DFT results

At the DFT-LDA level, Al3PdSr (space group I4mm, #107) (+3.38% shear strain between [001] and [110]) shows a density of states within about 0.2 eV of the Fermi energy of 0.456 states/eV per atom, a strain energy of 2.909 meV per atom and a shear stress component of 1.416 GPa.